When WGe2 (tungsten digermanide) [I4/mmm] is calculated with HSE06, the electronic density of states near the Fermi level (within about 0.2 eV) is 0.113 states/eV per atom.

When the (101) surface plane of Mo5W4Ta [P4/mmm] (12.4 Å thick layer) is calculated with LDA (remark: doubtful), the electronic density of states near the Fermi level (within about 0.2 eV) is 0.697 states/eV per atom.

When Zn3Ni4Mn2 [C2/m] is calculated with HSE06, the electronic density of states near the Fermi level (within about 0.2 eV) is 0.304 states/eV per atom, the spin polarization around the Fermi energy is -25.31 % and the largest local magnetic moment (spin contribution) is 3.982 μB.

We ran PBEsol on the (010) surface plane of Co5MoTi6 [Cmmm] (12.5 Å thick layer) and found that its electronic density of states near the Fermi level (within about 0.2 eV) is 0.788 states/eV per atom.

When the (010) surface plane of FeNb2Ta3 [Cmmm] (13.5 Å thick layer) is calculated with r2SCAN, the electronic density of states near the Fermi level (within about 0.2 eV) is 1.112 states/eV per atom, the spin polarization around the Fermi energy is 5.48 % and the largest local magnetic moment (spin contribution) is 2.100 μB.

We ran r2SCAN+SOC on Hf5In [P4/mmm] and found that its electronic density of states near the Fermi level (within about 0.2 eV) is 1.023 states/eV per atom.

We ran r2SCAN on the (100) surface plane of SnTe3 [P4/nmm] (11.0 Å thick layer) (remark: doubtful) and found that its electronic density of states near the Fermi level (within about 0.2 eV) is 0.319 states/eV per atom.

We ran WC on the (101) surface plane of CuRu2Ti3 [P4/mmm] (8.7 Å thick layer) and found that its electronic density of states near the Fermi level (within about 0.2 eV) is 0.970 states/eV per atom.

When Pd2Te3 [P-3m1] is calculated with HISS, the electronic density of states near the Fermi level (within about 0.2 eV) is 0.455 states/eV per atom.

We ran PBEsol on a slab cut parallel to the (11-20) plane of NiCo2Ir (around 8 angstroms thick, outermost cobalt swapped out for platinum) and found that its electronic density of states near the Fermi level (within about 0.2 eV) is 1.419 states/eV per atom, its spin polarization around the Fermi energy is -32.37 % and its largest local magnetic moment (spin contribution) is 1.797 μB.

When a slab cut parallel to the (110) plane of Pt5Co (film thickness ~8 Å, {100}-oriented with respect to the parent cubic axes) is calculated with PBEsol, the electronic density of states near the Fermi level (within about 0.2 eV) is 1.350 states/eV per atom, the spin polarization around the Fermi energy is -12.67 % and the largest local magnetic moment (spin contribution) is 2.080 μB.

We ran HSE06 on the (110) surface plane of Al2MoW [P4mm] (9.1 Å thick layer) and found that its electronic density of states near the Fermi level (within about 0.2 eV) is 0.318 states/eV per atom.